NaCmTiO4 [P4/nmm]
functional: r²SCAN
size of the spin moment μS per curium atom with spin-orbit interaction included: 6.16 μB

Ba2SrBi2 [Cmc21]
functional: r2SCAN+rVV10
distance between the nearest strontium and bismuth atoms: 3.24 angstrom
distance between the nearest barium and bismuth atoms: 3.55 angstrom

Ta2V3Si [P63/mmc]
functional: r²SCAN
remark: metallic, and in good metals electrons carry most of the heat
electronic contribution to the thermal conductivity at 300 K (Wiedemann–Franz law): 9.9 W m⁻¹ K⁻¹
B/G: 2.72
longitudinal sound velocity vL: 5.47 km s⁻¹
speed of sound (transverse waves): 2.71 km s⁻¹
Debye velocity: 3.05 km s⁻¹
Debye temperature (ΘD): 372 K
κ_min: 1.0 W m⁻¹ K⁻¹

Na8GeSi6O18 [R-3m]
functional: r²SCAN
energy separation between the two highest valence bands: 0.00 eV

PdY7Br12 [R-3]
functional: r2SCAN+rVV10
Y 4d PDOS per atom integrated over occupied states: 1.8
normalized first moment of the occupied Y 4d projected density of states about the VBM: -3.21 eV
Pd 4d PDOS per atom integrated over occupied states: 8.9
normalized first moment of the occupied Pd 4d projected density of states about the VBM: -4.15 eV
Br 4p PDOS per atom integrated over occupied states: 5.4
normalized first moment of the occupied Br 4p projected density of states about the VBM: -5.46 eV

NiMg2P [Amm2]
functional: r²SCAN
G: 38.0 GPa
Young's modulus E: 98.6 GPa
Poisson's ratio (μ): 0.30
crystallographic density Dx: 3.56 g/cm3
K: 80.6 GPa
elastic anisotropy (universal index): 0.54

K3VO4·7H2O [P2_1]
functional: r²SCAN
distance between the nearest oxygen and hydrogen atoms: 0.98 angstrom
distance between the nearest vanadium and oxygen atoms: 1.70 angstrom
distance between the nearest potassium and oxygen atoms: 2.69 angstrom

Mo3Nb3Ta2 [Immm]
functional: r²SCAN
reflectance at 450 nm: 57 %
reflectance at 550 nm: 58 %
reflectance at 633 nm: 61 %
reflectance at 650 nm: 61 %

BeCoFeV [F-43m]
functional: HSE
calculated bandgap: 1.2 eV

PbMnSe2O8 [R32]
functional: r2SCAN+U
Se-site Vzz: -0.69 ×10²¹ V/m²
EFG asymmetry parameter η at the Se site: 0.00

BaAg6F12 [R-3m]
functional: r²SCAN
effective mass of electrons: 1.80 m_e

Mg2ZrPd3 [P4/mmm]
functional: r²SCAN
formation energy: -0.7 eV atom⁻¹

PdLiF6 [R-3]
functional: r²SCAN
formation energy: -1.7 eV atom⁻¹

ZnCu2 [Cmcm]
functional: r²SCAN
worst-axis ρ0λ: 9.07 ×10⁻¹⁶ Ω m²

InRhAu2 [I-4m2]
functional: r²SCAN
mean Bader effective charge QB of Au: -0.35 e
mean Bader effective charge QB of Rh: -0.22 e
mean Bader effective charge QB of In: 0.92 e

Ga4PdMg [Cmcm]
functional: r²SCAN
Pd 4d PDOS per atom integrated over occupied states: 9.3
centre of gravity of the occupied Pd 4d states with respect to the Fermi energy: -4.15 eV
Ga 4s PDOS per atom integrated over occupied states: 1.2
centre of gravity of the occupied Ga 4s states with respect to the Fermi energy: -6.35 eV
Ga 4p PDOS per atom integrated over occupied states: 2.2
centre of gravity of the occupied Ga 4p states with respect to the Fermi energy: -3.77 eV

Co2(OH)3Cl [C2/m]
functional: r2SCAN+U
hydrostatic pressure coefficient of the energy gap: -22.1 meV/GPa
calculated slope of Eg versus the natural logarithm of volume: 1.32 eV
calculated direct band gap deformation potential ∂Eg,dir/∂ln V: 1.33 eV
relative change in magnetic moment per unit volumetric strain, (dM/M)/(dV/V): 0.03
K: 59.7 GPa

Sc4Ir7Ge6 [Im-3m]
functional: r²SCAN
imaginary dielectric function ε2 (interband only) at 0.5 eV: 8.4
imaginary dielectric function ε2 (interband only) at 0.75 eV: 7.5
imaginary dielectric function ε2 (interband only) at 1 eV: 6.4
imaginary dielectric function ε2 (interband only) at 1.25 eV: 15
imaginary dielectric function ε2 (interband only) at 1.5 eV: 13
imaginary dielectric function ε2 (interband only) at 2 eV: 16

CdAuSb [F-43m]
functional: r²SCAN
remark: metallic, and in good metals electrons carry most of the heat
B/G: 4.93
longitudinal sound velocity vL: 3.21 km s⁻¹
speed of sound (transverse waves): 1.28 km s⁻¹
Debye velocity: 1.45 km s⁻¹
Debye temperature (ΘD): 150 K
κ_min: 0.39 W m⁻¹ K⁻¹

CdCuCsS2 [Cmme]
functional: r2SCAN+rVV10
effective mass of electrons: 0.43 m_e

Ta2MgN3 [P6_3/mcm]
functional: r²SCAN
Re εr at 633 nm wavelength: 17
imaginary part of the dielectric constant at a wavelength of 633 nm: 15

BiRb3Se3 [P2_13]
functional: r2SCAN+rVV10
V/N: 37 Å3/atom

K2Nd(NO3)5·2H2O [Fdd2]
functional: HSE
remark: 4f levels left out
calculated min. direct gap: 5.60 eV

HfCrCo4 [F-43m]
functional: r2SCAN + spin-orbit coupling
hafnium orbital moment m_orb for S ∥ a: -0.015 μB
chromium orbital moment m_orb for S ∥ a: -0.037 μB
cobalt orbital moment m_orb for S ∥ a: 0.091 μB